amorphous InGaZnO4 (cooled at 270 K/ps), Zn atom (bonded to 4 O; 3.95 Å from the defect) at an O vacancy holding one H (charge -1; as H on metal; the missing O was bonded to 2 In and 2 Ga; nearest metals Ga at 2.1 Å, In at 2.4 Å, Ga at 2.4 Å, In at 2.8 Å and In at 3.2 Å) | DFT-r2SCAN (remark: such values missed their lab check; a learned potential made the glass; it may ionize in a larger cell; metals trap two of the electrons, and in HSE06 such forms are almost never as stable as charge +1; includes a lasting rearrangement of the glass) | nuclear quadrupole coupling constant C_Q of ⁶⁷Zn: 7.1 MHz | quadrupolar asymmetry parameter η_Q: 0.53
amorphous oxide with a metal composition of In:Ga:Zn = 1:1:4, Zn atom (bonded to 4 O at 1.93 to 2.07 Å), defect-free, quenched sample 4 | HSE06 on r2SCAN geometries (remark: such values missed their lab check; a learned potential made the glass) | nuclear quadrupole coupling constant C_Q of ⁶⁷Zn: 23.0 MHz